compound, symmetry, system, experimental value, theory, remark, result
gas-phase reaction Cr(CO)5(SMe2) → Cr(CO)5 + Me2S, -, -, -, a collision-limit estimate on CCSD(T)//PBE0-D3(BJ), not checked against measurements; the program warned about an electronic state, common logarithm of an upper bound on the high-pressure-limit rate constant in s⁻¹ at 200 °C 2.4; common logarithm of an upper bound on the high-pressure-limit rate constant in s⁻¹ at 300 °C 5.2; common logarithm of an upper bound on the high-pressure-limit rate constant in s⁻¹ at 400 °C 7.2
gas-phase reaction SnCl3(hfac) → SnCl3 + hfac, -, hfac: hexafluoroacetylacetonato, -, a collision-limit estimate on CCSD(T)//PBE0-D3(BJ), not checked against measurements, common logarithm of an upper bound on the high-pressure-limit rate constant in s⁻¹ at 200 °C -12.2; common logarithm of an upper bound on the high-pressure-limit rate constant in s⁻¹ at 300 °C -6.4; common logarithm of an upper bound on the high-pressure-limit rate constant in s⁻¹ at 400 °C -2.3
elementary step AlCl2F* → AlCl2* + F* at the Al/Ni-terminated (110) surface of NiAl, -, -, -, rev-vdW-DF2, this method puts whole depositions too far uphill, "reaction energy relative to isolated adsorbed species, without coadsorbate interactions 0.64 eV"
silicon-I, -, "arsenic substitutional neighboring a zinc substitutional, charge 0, spin 1/2, about Cs symmetry, nucleus: Si with 4 Si at 2.36 to 2.37 Å, 3.83 Å from the atom with the most spin, mean of 2 alike", -, r²SCAN on HSE06 geometries, -, local spin population from Voronoi analysis 0.029 electrons
a free-standing (101) film of 5 cation layers cut from tetragonal (P42/nmc) ZrO2, -, "indexed on a 3.6 × 3.6 × 5.2 Å cell, with 2 × (O replaced by 2 F) on each face per 45 Å² cell", -, r²SCAN+rVV10, not checked against measurements, "bulk-referenced out-of-plane strain between cation planes 1 and 2 (labeled from the surface, two-face average) 2.4 %; bulk-referenced out-of-plane strain between cation planes 2 and 3 (labeled from the surface, two-face average) 1.0 %"
"SiMe2Cl2 adsorbed on fluorinated monoclinic HfO2(-111), with 18.3 F per nm²", -, "molecular adsorption, coverage 0.76 nm⁻²", -, r²SCAN+rVV10, "the surface is metastable, as it has a lower form", shortest adsorbate–surface Cl–Hf distance 3.26 Å; largest change in Si–Cl bond distance upon adsorption 0.048 Å
Al2O3/4H-SiC(0001), -, Al atom (bonded to 3 O at 1.81 to 1.85 Å and 1 C at 2.02 Å; 1.3 Å into the amorphous Al2O3 from the interface at the C face (000-1) of 4H-SiC) in a stack, -, PBEsol ΔSCF on HSE06 geometries, atoms' shifts narrowly missed their lab check; one small model of the interface; the frozen core made Al's shifts 12% off in test molecules, Al 2p core-level shift with respect to the mean binding energy in the a-Al2O3 interior -0.20 eV; initial-state contribution to the Al 2p core-level shift relative to the mean line inside the amorphous Al2O3 0.24 eV; final-state term of ΔEB(Al 2p) relative to the mean line inside the a-Al2O3 -0.44 eV
Si–O bond cleavage in Si(OSiH3)(OH)2-OSiH3 (a cluster model of SiO2) by H2O2 in aqueous solution with the reagent's O–O bond left intact, -, "3 extra explicit H2O, [etchant] = 1 M, associative pathway", -, DLPNO-CCSD(T)/CBS//B3LYP-D4 plus ωB97M-V/SMD solvation, this method missed its lab check; the change with temperature is unreliable, per-bond log10 TST rate (rate in s⁻¹) for 1 M etchant at T = 80 °C -2.6
a-In-Ga-O (cation ratio In:Ga = 1:1), -, "In atom (neighbours O at 2.07, 2.10, 2.12, 2.22, 2.33 and 2.40 Å; nearest metal Ga at 2.98 Å; 5.49 Å from the defect) at an O vacancy (charge +1; the missing O was bonded to 2 In and 1 Ga; nearest metals In at 2.0 Å, In at 3.0 Å, Ga at 3.1 Å, Ga at 3.2 Å and Ga at 3.3 Å)", -, LAK on r²SCAN geometries, not checked against measurements; a learned potential made the glass; the isotropic part lacks core polarization; this form is never the stable one in HSE06, a_iso(¹¹⁵In) 49.9 MHz; weakest principal hyperfine coupling to the indium-115 nucleus 48.0 MHz; principal hyperfine parameter Aii of ¹¹⁵In (second largest in magnitude) 48.5 MHz; principal ¹¹⁵In hyperfine coupling constant of greatest magnitude 53.0 MHz
a shorted capacitor of wurtzite Al0.67Sc0.33N (0001) between Al(111) electrodes, -, "8 cation planes thick, ordered alloy with zigzag chains of the rarer cation, fcc Al strained to fit the film, abrupt single-domain model, with 1/3 H added for each outermost cation at its top interface, polarized away from the top interface", -, PBEsol on r²SCAN+rVV10 geometries, not checked against measurements; an electrode reconstructed; an electrode reconstructed in the reference capacitor, electron barrier shift ΔΦe at the upper interface (nonstoichiometric minus stoichiometric) 0.04 eV
InGaZnO4 in the amorphous state, -, "24 Zn atoms, defect-free, melt-quenched sample 4", -, r²SCAN with semicore states, such values missed their lab check; a learned potential made the glass, overall mean magnitude of the ⁶⁷Zn NMR quadrupolar coupling C_Q 24.3 MHz; mean absolute ⁶⁷Zn quadrupolar coupling constant C_Q over the 21 sites coordinated by 4 O atoms 23.1 MHz
a-Si3N4 with 4.3 NH2/nm² and 4.3 NH/nm², -, "reaction N-H* + Ru(EtCp)2 → N-Ru(EtCp)* + EtCpH (Ru(EtCp)2 = bis(ethylcyclopentadienyl)ruthenium) at a full inhibitor layer of hexafluoroacetylacetone (enol) (bound by Hhfac + NH2* → C5HO2F6* + NH3; 1.7 per nm²), cell footprint 1.16 nm²", -, r²SCAN+rVV10, not checked against measurements; its edge-sharing tetrahedra may be unusually reactive; one patch of a glass that a learned potential made; the slab has a lower form, "transition-state energy relative to the separated reactants 2.53 eV; activation barrier relative to the adsorbed state 3.25 eV; ΔE‡ shift of the TS level by the inhibitor (inhibited − uninhibited, best site on each) 0.92 eV; ΔEr for forming the adsorbed products from the non-interacting reactants 1.96 eV; overall reaction energy, separated reactants to separated products 3.39 eV"
pristine Mo(110), -, "MoCl5 adsorbed on a full inhibitor layer of p-toluidine (bound by toluidine → C7H8N* + ½ H2; 2.0 per nm²), less one molecule per cell,, cell footprint 1.54 nm²", -, optB88-vdW//r²SCAN+rVV10, not checked against measurements, "energy of molecular adsorption, with negative values meaning bound -5.16 eV"
"reactant-side complex (gas-phase ligand exchange, AlCl3 + Al(C2H5)3 → Al(C2H5)Cl2 + Al(C2H5)2Cl)", -, S = 0, -, ωB97X-D3(BJ), -, Al–Cl separation for the bond that undergoes scission in the reaction 2.15 Å; Mayer bond order of the Al–Cl bond broken in the reaction 0.98; Al–C separation for the bond that undergoes scission in the reaction 1.99 Å; Mayer bond order of the Al–C bond broken in the reaction 0.91; Al-C internuclear distance for the bond formed in going from reactants to products 2.91 Å; Al-C MBO (bond formed on reaction) 0.06
CsCl-type ScAl, -, -, "a = 3.45 Å (CsCl type, 298 K)", PBEsol, -, a-axis lattice constant 3.345 Å
wurtzite gallium nitride, "P6_3mc, No. 186", "oxygen interstitial defect, defect charge +1, spin moment 1 μB, n_def = 1×10²⁰ cm⁻³, scattering by free carriers excluded, direction-averaged", -, PBEsol (partly with r²SCAN force constants) + T-matrix and Boltzmann transport, "the same calculation in r2SCAN missed its lab check on dopants that give free carriers; the defect's scattering is probably a little low; leaves out scattering by the defect's spin or reorientation; from a small supercell, whose images affect the defect strongly", "lattice thermal conductivity suppression (1 − κL/κL,0) at room temperature 46 %; Δ(1/κ) at room temperature 3.8 m K/kW"
second transition state in the aqueous oxidation of the Ge-Si bond of GeF3-SiH3 (a cluster model of SiGe) by H2O2, -, "3 further explicit waters, etchant at 1 mol/L, multistep oxidation; at this point: Ge-O forms, O-O breaks and H transfer", -, B3LYP-D4/C-PCM, -, r(Ge–Si_leaving) 4.691 Å; magnitude of the imaginary wavenumber 448 cm-1; length of the forming Ge–O bond 2.293 Å; attack angle relative to the bond to the leaving group 19 deg
Pt_3 cluster adsorbed on Ru(0001), -, unreacted with the surface, -, PBEsol, the same calculation in r2SCAN+rVV10 missed its lab check, energy of the heaped or upright form less the flat-lying form 1.96 eV
aqueous equilibrium [Al(SO4)(H2O)5]⁺ + SO4²⁻ ⇌ [Al(SO4)2(H2O)4]⁻ + H2O, -, "ligand, in any protonation state: sulfate", -, r²SCAN-D4/SMD//B3LYP-D4 with 12 explicit outer waters, the same calculation in ωB97M-V/SMD missed its lab check; the method's mean absolute error on like measurements is 1.9 log units, log₁₀ K_bind (25 °C) 1.6
W-site Nb in free-standing 2H-WTe2 single layer, -, -, -, HSE06, -, stable charge state at midgap Fermi level -1 e; q_max (stable charge states) 0.00 e; lowest thermodynamically stable charge state -1 e
cubic dysprosium oxide, -, fluorine interstitial defect, -, HSE06, a lower state may be missing; this method missed its lab check on levels, ZPL energy for electron capture by the 0 charge state 4.96 eV; Franck-Condon shift dFC for capture of an electron by a center of charge 0 1.21 eV; mean phonon energy ħω for electron capture at q = 0 46 meV; lower limit of the Huang-Rhys parameter for electron capture at q = 0 26.2; classical barrier for electron capture by multiphonon emission at a center of charge 0 2.92 eV; PL band maximum ħω_max for radiative capture of a CBM electron in charge state 0 3.76 eV
surface formed by adsorbing HF on bare MgO(100) at an areal density of 17.0 nm⁻², -, "reaction HF(g) → HF(surface, split or whole), simulation cell with a 1.41 nm² cross-section parallel to the surface", -, RPBE//r²SCAN+rVV10, "not checked against measurements; a rebuilt layer, which a real surface needn't reach", mean reaction energy between zero coverage and this coverage -1.26 eV; mean energy change of the reaction on going from 11.4 nm⁻² to this coverage -1.10 eV
"polar orthorhombic (Pca21) ZrO2 with Gd on 12.5% of the cation sites, Ge on 6.25% of the cation sites and compensating vacancies on 3.12% of the O sites", -, "stress-free, one quasi-random Zr26Gd4Ge2O62 cell, single domain, axis 1 the long one and 3 along the polarization as counted from fluorite", -, PBEsol, not checked against measurements; the polar phase is strongly distorted; functionals disagree widely, piezoelectric tensor element e33 -0.74 C m⁻²
geminal-silanol-terminated α-quartz SiO2(0001) (9.7 OH nm⁻²), -, "etch step (*O)2Si(OH)2 + H3PO4(g) → (*O)Si(OH)2(OPO(OH)2) + *OH (H3PO4 breaking the Si-O back bond), computational cell spanning 1.44 nm² in the surface plane", -, transition-state theory on RPBE//r²SCAN+rVV10, r2SCAN+rVV10 missed its lab check on barriers, "log10 reaction rate (s⁻¹ per free site, from gas, 1 Torr, 250 °C) -20.8; log10 reaction rate (s⁻¹ per free site, from gas, 1 Torr, 600 °C) -12.8; log₁₀ of the surface reaction rate constant k (s⁻¹) from the adsorbed state at 25 °C -28.6; log₁₀ of the surface reaction rate constant k (s⁻¹) from the adsorbed state at 250 °C -11.5; log₁₀ of the surface reaction rate constant k (s⁻¹) from the adsorbed state at 600 °C -2.4"